Calculated properties

[DFT-r2SCAN] CaCsP in P4/nmm, +1% equibiaxial strain in (001), other strain components zero: energy relative to the unstrained cell = 1.268 meV/atom, mean in-plane stress, positive in tension = 0.571 GPa
[MACE-MPA-0+D3(BJ) (machine-learned potential)] TeAsI in P63mc: lowest optical phonon at the zone centre (negative if imaginary) = 18.09 cm⁻¹